Simulation summary

Crystal	Space group	Case	Method	Remark	Result
bixbyite In₂O₃	-	N–N defect pair (N(O)–N(O)), charge +1, spin 1/2, about C2 symmetry, nucleus: In with 5 O at 2.17 to 2.20 Å and 1 N at 2.28 Å, 2.28 Å from the atom with the most spin, mean of 2 alike	DD-PBE0 on HSE06 geometries	-	e²Qq/h of ¹¹⁵In 120 MHz; Voronoi spin population of the atom 0.002 electrons
α-Al₂O₃	R3̄c	In replacing Al (In(Al)), charge -1, spin 1/2, about C3 symmetry, nucleus: In with 6 O at 2.10 to 2.34 Å, part of the defect and with the most spin	PBEsol on HSE06 geometries	this charge is never the stable one	e²Qq/h of ¹¹⁵In 177 MHz; Voronoi spin population of the atom 0.340 electrons
InGaZnO₄	P2/m	F–H defect pair (Fᵢ–Hᵢ), Ga and Zn ordered in rows, charge +1, spin 1/2, about C1 symmetry, nucleus: In with 6 O at 2.15 to 2.26 Å, 3.16 Å from the atom with the most spin	HSE	a lower, rearranged state exists	e²Qq/h of ¹¹⁵In 206 MHz; electric field gradient asymmetry parameter 0.49; Voronoi spin population of the atom -0.001 electrons; PAW-sphere s spin population of the atom -0.001 electrons; p contribution to the site's PAW-sphere spin magnetisation -0.001 electrons